Calculated properties

hybrid DFT (HSE06) run on SrCaMo2O8 (I-4) (remark: doubtful: it includes the strain energy of another functional's geometry) finished: ΔH_mix relative to CaMoO4 (I41/a) and SrMoO4 (I41/a) = 7.394 meV per atom